At the DFT-HSE06 level, Rb2O (space group R-3m) shows a calculated electronic band gap of 1.23 eV.
At the r2SCAN0 level, Mg6GeO8 (space group No. 225) (ε_biax = -4.5% in the (001) plane) shows a calculated electronic band gap of 7.69 eV.